Calculated properties

formula  space group  case  theory  remark  result
NiAs-type PdTe  -  dilute-limit In incorporation  DFT-r2SCAN  it replaces Te; with a chemical potential of -0.25 eV for the replaced atom  ΔH_sol (elemental solute reference) -0.82 eV
NdNbO4  C2/c  (110) surface, ending in NdO over O, from the bulk band edges  DFT-HSE06  4f levels left out  electron affinity (EA) 0.73 eV
loellingite FeAs2  -  substitutional O impurity at the As site  r2SCAN with HSE06 band edges  -  FWHM at 300 K of the luminescence from hole capture by a centre of charge 0 0.26 eV
InTiVF6  C2/c  (001) surface, ending in half a plane of In over 3 F, from the bulk band edges  r2SCAN+U  -  electron affinity (EA) 2.73 eV
K2Mn(SO4)2·2H2O  P-1  (010) surface, ending in H over O  r2SCAN+U  -  direction-averaged surface stress (tensile positive) 0.2 N/m
orthorhombic TiVP (100) surface  Pnma  outermost layer Ti, subsurface Ti  DFT-r2SCAN  -  work function Φ 3.97 eV
DyCoC  P42/mmc  -  DFT-r2SCAN  -  ΔE_f -0.39 eV atom⁻¹
Tl2CdGeTe4  I-42m  (100) surface, ending in 2 Te over Tl2CdGe  r2SCAN+rVV10  -  calculated band gap at the surface 0.46 eV
Mg2TeSe  I-42d  Mn on Mg's site  r2SCAN+rVV10 with HSE06 band edges  further charges may be stable  FWHM at 300 K of the luminescence from electron capture by a centre of charge +1 0.31 eV
monoclinic BaY4Si5O17  P21/m  Ba vacancy defect  r2SCAN with HSE06 band edges  -  (-/2-) level relative to the valence band maximum 2.05 eV; (-/2-) level's depth below the conduction band minimum 4.59 eV
ZrNi2  Fd-3m  (110) surface, ending in half a plane of Ni over ZrNi  DFT-r2SCAN  -  E_surf 2.18 J m-2
Cu3TeS3Cl  R3m  (11-20) surface, ending in half a plane of S over Cu  DFT-r2SCAN  -  direction-averaged surface stress (tensile positive) -0.3 N/m
orthorhombic Hf3B4 (101) surface  Immm  outermost layer Hf, subsurface B and B  DFT-r2SCAN  -  work function Φ 3.80 eV
tetragonal YPS4  I41/acd  substitutional Cl impurity at the S site, Wyckoff position 32g (0.09, 0.11, 0.0)  r2SCAN with HSE06 band edges  further charges may be stable  (+/-) level relative to the valence band maximum 1.84 eV; (+/-) level's depth below the conduction band minimum 1.37 eV
hollandite-type KV4O8 (100) surface  -  outermost layer a half layer of K, subsurface O  DFT-r2SCAN  -  work function Φ 3.74 eV
cubic Mg3Al2Si3O12  Ia-3d  substitutional Li impurity at the Mg site  r2SCAN with HSE06 band edges  further charges may be stable  FWHM at 300 K of the luminescence from electron capture by a centre of charge 0 0.91 eV